Simulation summary

[r2SCAN+rVV10] amorphous HfO2 with 6.7 OH per nm², reaction O-[C3H9Si]* + HfCp2Me2 → O-Hf(C5H5)2Me* + [C3H9Si]Me (HfCp2Me2 = bis(cyclopentadienyl)dimethylhafnium) at a full inhibitor layer of (dimethylamino)trimethylsilane (bound by SiMe3(NMe2) + H* → SiC3H9* + C2H7N; 2.5 per nm²), 1.19 nm² cell (remark: not checked against measurements; from a constrained structure, not a true saddle; one patch of a glass that a learned potential made): E_TS relative to the separated reactants = 3.09 eV, activation barrier from the adsorbed state = 3.85 eV
[LAK on r2SCAN geometries] glassy InGaZnO4, Ga atom (bonded to 4 O; 3.54 Å from the defect) at an O vacancy holding two H (charge +2; as one H on metal and a hydroxyl; the missing O was bonded to 2 Ga and 1 Zn; nearest metals Ga at 1.8 Å, Ga at 1.9 Å, Zn at 2.5 Å, Zn at 3.9 Å and Ga at 3.9 Å) (remark: such values missed their lab check; a learned potential made the glass): ⁷¹Ga C_Q = -8.5 MHz
[r2SCAN-D4//ωB97X-D3(BJ)] the gas-phase dissociative electron attachment e⁻ + SiMeI → SiMe⁻ + I (remark: not checked against measurements): E_th (thermochemical, 0 K) = 2.08 eV
[ωB97X-D3(BJ)] gaseous MnCl(CO)2, name: dicarbonylchloromanganese: zero-point vibrational energy (ZPVE) = 0.416 eV, lowest normal-mode frequency (harmonic) = 54 cm^-1, highest harmonic vibrational frequency = 2195 cm^-1
[ωB97M-V//r2SCAN+rVV10] Cl-capped silicon (100)-(2×1) surface, one Cl on each atom of the dimers, reaction Si2H6 → SiH2(SiH3)* + H* (opening one of the surface's Si-Si bonds), 1.18 nm² supercell (remark: not checked against measurements): E(adsorbed products) − E(separated reactants) = 0.49 eV
[RPBE] Fe (Im-3m), C migration by the interstitial mechanism, ferromagnetic, at the highest saddle for diffusion in three dimensions, C next to 4 Fe (remark: rough, from a coarse k-mesh): V_rel = 11.0 Å^3
[r2SCAN+rVV10//rev-vdW-DF2] decomposition of surface-bound CH3N(C)CH3 to surface-bound CH3N(C)CH2 and hydrogen adatom on Rh(111) (remark: the same calculation in rev-vdW-DF2 missed its lab check; the slab's lower magnetic state isn't used): transition-state energy relative to the adsorbed reactant = 1.16 eV
[rev-vdW-DF2//r2SCAN+rVV10] clean Ru(0001) surface, reaction Hf(NMe2)4 → Hf(NMe2)3* + NMe2* (Hf(NMe2)4 = tetrakis(dimethylamido)hafnium) at a full inhibitor layer of pivalic acid (bound by tBuCOOH → C5H9O2* + ½ H2; 3.8 per nm²), 1.57 nm² supercell (remark: not checked against measurements; from a constrained structure, not a true saddle): E_TS relative to the separated reactants = 5.06 eV, activation barrier from the adsorbed state = 5.63 eV, change in transition-state energy on inhibition, inhibited minus uninhibited, most favourable site on each surface = 7.62 eV
[rev-vdW-DF2] the reaction CCHCHCHCC* → CCCHCHCC* + H* on Mo(111) (remark: not checked against measurements): surface reaction energy ΔE, each adsorbate in its own cell = -0.49 eV
[rev-vdW-DF2] reaction IrO(MeCp)* → Ir(MeCp)* + O* on Ir(111) (remark: this method puts whole depositions too far uphill): surface reaction energy ΔE, each adsorbate in its own cell = -0.25 eV
[HSE06 ΔSCF] SiO2 over Si3N4 (model #2), Si atom (bonded to 3 O at 1.61 to 1.64 Å and 1 N at 1.73 Å; 0.8 Å into the amorphous SiO2 from the interface) in a stack (remark: atoms' shifts narrowly missed their lab check; one small model of the interface; the frozen core made Si's shifts 12% too large in test molecules; includes this model's interface dipole): Si 2p binding energy shift relative to the average inside the amorphous Si3N4 = 1.29 eV
[r2SCAN+rVV10//rev-vdW-DF2] the reaction AlBr* + H* → Al* + HBr* on Al-terminated γ-TiAl(110) (remark: the same calculation in rev-vdW-DF2 missed its lab check; the energy of spin polarization is rev-vdW-DF2's; only an estimate, as no saddle converged; the slab's lower magnetic state isn't used): E_act vs. separately adsorbed reactants = 2.79 eV
[transition-state theory on ωB97M(2)//PBE0-D3(BJ)] the gas-phase reaction SiMe(NMe2)3 + H2O → SiMe(NMe2)2(OH) + HNMe2 (remark: not checked against measurements; the barrier from the reactants' complex may be much higher): common logarithm of the pseudo-unimolecular rate constant in s⁻¹ at 200 °C with the co-reactant at 100 Pa = -8.9, common logarithm of the pseudo-unimolecular rate constant in s⁻¹ at 300 °C with the co-reactant at 100 Pa = -7.0, common logarithm of the pseudo-unimolecular rate constant in s⁻¹ at 400 °C with the co-reactant at 100 Pa = -5.7
[ωB97M(2)//PBE0-D3(BJ)] gas-phase reaction BH2(OtBu) → BH2(OH) + Me2C=CH2 (remark: not checked against measurements): ΔrH(298 K) = 66.7 kJ mol⁻¹
[rev-vdW-DF2] HI/NiSi2(111) (Si-terminated) (remark: some starts fell apart, so it may be short-lived): d(I–H) in the adsorbate = 1.65 Å
[harmonic transition-state theory on r2SCAN+rVV10//rev-vdW-DF2] elementary step CHC* → C2* + H* on β-Mo2N(001) (Mo/N termination) (remark: the same calculation in rev-vdW-DF2 missed its lab check on barriers): log10 of the forward rate coefficient in s⁻¹ at 200 °C = 3.1, log10 of the forward rate coefficient in s⁻¹ at 300 °C = 4.8, log10 of the forward rate coefficient in s⁻¹ at 400 °C = 6.0, log10 of the reverse rate constant in s⁻¹ at 300 °C, per site at unit coverages = 4.4
[DFT (r2SCAN)] vacancy-compensated Ba-doped Pca2₁ ZrO2, Ba on 3.12% of cation sites and vacancies on 1.56% of O sites, zero external stress, random alloy modelled by one Zr31BaO63 SQS (remark: not checked against measurements): average ion-clamped dielectric constant ε_∞ = 5.00
[r2SCAN+rVV10] shorted PbTiO3-based FeCAP (P4mm phase, (001) orientation) with V(001) electrodes, film: 17 cation layers, termination: PbO, electrodes: V (bcc) strained to the film, model: abrupt single-domain (remark: not checked against measurements; the electrode is strained by up to 7.9%; carriers spilled into the film in r2SCAN+rVV10, so barriers and fields reflect a pinned band edge, not the interface): internal electric field along the film normal (positive along the polarization) = 0.3 MV/cm
[r2SCAN-D4//ωB97X-D3(BJ)] gas-phase dissociative electron attachment e⁻ + Mo(MeCp)(NO) → Mo(NO) + MeCp⁻ (remark: not checked against measurements; a ground state's spin is unsure): E_th (thermochemical, 0 K) = 1.86 eV
[rev-vdW-DF2] the reaction CH3C(CH2)CH2* → tmm* + H* on Al-terminated RuAl(100), tmm: trimethylenemethane (remark: this method missed its lab check): transition-state energy relative to the adsorbed reactant = 0.94 eV
[DFT-LDA] rock salt AlN with Sc on 33.3% of the cation sites, stress-free, one quasi-random Al32Sc16N48 cell (remark: the same calculation in r2SCAN+rVV10 missed its lab check): E − E_wz = 16.3 meV per formula unit
[ωB97X-D3(BJ)] gas-phase ligand-exchange TS for SiF4 + BH3 → SiHF3 + BH2F, on the singlet surface: imaginary frequency magnitude = 119 cm^-1, Si···B separation in the additional bonding contact between the reactants = 2.30 Å, Si-B Mayer bond order (extra bond between the reactants) = 0.22, sum of Hirshfeld charges on the atoms of the first reactant = 0.02 e
[r2SCAN-D4//PBE0-D3(BJ)] gas-phase reaction Zr(NMe2)3(OEt) → Zr(NMe2)3 + OEt (remark: not checked against measurements): bond dissociation enthalpy, ΔH_298 = 454.6 kJ mol⁻¹
[rev-vdW-DF2] 4-layer MoS2 nanosheet with AbA–BcB–AbA–BcB interlayer registry, anions in capital letters, lowest plane first, gate-doped equally from both sides, carrier distribution at 300 K, atoms not allowed to move (remark: not checked against measurements): fraction of the 2DHG in layer 3 from the bottom at sheet density p_s = 1×10¹³ cm⁻² = 0.35, fraction of the 2DHG in layer 4 from the bottom at sheet density p_s = 1×10¹³ cm⁻² = 0.12, fraction of the 2DHG in layer 1 from the bottom at sheet density p_s = 0.3×10¹³ cm⁻² = 0.11, fraction of the 2DHG in layer 2 from the bottom at sheet density p_s = 0.3×10¹³ cm⁻² = 0.43, fraction of the 2DHG in layer 3 from the bottom at sheet density p_s = 0.3×10¹³ cm⁻² = 0.36, fraction of the 2DHG in layer 4 from the bottom at sheet density p_s = 0.3×10¹³ cm⁻² = 0.10